DFT results

FePtCu2 (I-4m2) by EAM (force field) → C44 92.72 GPa, Poisson's ratio (Voigt–Reuss–Hill average) 0.373, longitudinal sound velocity vl (polycrystalline) 4.023 km s⁻¹, isotropic aggregate VS 1.811 km s⁻¹, θD^el 266.1 K
ZnW4Ta5 (P4/mmm) by SevenNet-l3i5 (machine-learned potential) → C44 76.68 GPa, Poisson's ratio (Voigt–Reuss–Hill average) 0.385, longitudinal sound velocity vl (polycrystalline) 4.301 km s⁻¹, isotropic aggregate VS 1.863 km s⁻¹, θD^el 244.1 K
TaTi2Ge (P4/mmm) by PET-MAD-S 1.6 (machine-learned potential) → C44 74.72 GPa, Poisson's ratio (Voigt–Reuss–Hill average) 0.343
V4Al3 (I4/mmm) by SevenNet-l3i5 (machine-learned potential) → C44 43.81 GPa, Poisson's ratio (Voigt–Reuss–Hill average) 0.361, longitudinal sound velocity vl (polycrystalline) 6.041 km s⁻¹, isotropic aggregate VS 2.815 km s⁻¹, θD^el 389.1 K
Co4Cr (I4/m) by SevenNet-0 (machine-learned potential) → C44 81.41 GPa, Poisson's ratio (Voigt–Reuss–Hill average) 0.342, longitudinal sound velocity vl (polycrystalline) 4.777 km s⁻¹, isotropic aggregate VS 2.344 km s⁻¹, θD^el 357.3 K
Cu3Ag3Co2 (R-3m) by PET-OMat-S (machine-learned potential) → C44 31.79 GPa, Poisson's ratio (Voigt–Reuss–Hill average) 0.359
IrNiSn4 (P4/mmm) by MACE-MPA-0 (machine-learned potential) → C44 22.71 GPa, Poisson's ratio (Voigt–Reuss–Hill average) 0.359, longitudinal sound velocity vl (polycrystalline) 3.650 km s⁻¹, isotropic aggregate VS 1.709 km s⁻¹, θD^el 206.6 K
SnRu5Hf4 (P4/mmm) by MACE-MPA-0 (machine-learned potential) → C44 80.84 GPa, Poisson's ratio (Voigt–Reuss–Hill average) 0.295, longitudinal sound velocity vl (polycrystalline) 4.893 km s⁻¹, isotropic aggregate VS 2.638 km s⁻¹, θD^el 341.2 K